Computed values

formula & symmetry & method & result \\
\hline
Al3GaMg2 & #166 & DFT-r2SCAN & colour CIELAB (L*) 93; colour CIELAB (a*) -1; colour CIELAB (b*) -1; colour CIELAB (C*) 1 \\
Sc4Sb2N & I4/mmm & DFT-r2SCAN & bulk modulus 92 GPa \\
PtCa6Te2 & #189 & r2SCAN+rVV10 & field gradient Vzz (Te) -3.85 ×10²¹ V/m²; field gradient's asymmetry (Te) 0.14 \\
Hg2SrLiF8 & #2 & DFT-r2SCAN & mean Bader basin volume (Li) 3.7 Å³; mean Bader basin volume (Sr) 16.0 Å³; mean Bader basin volume (Hg) 17.1 Å³; mean Bader basin volume (F) 14.7 Å³ \\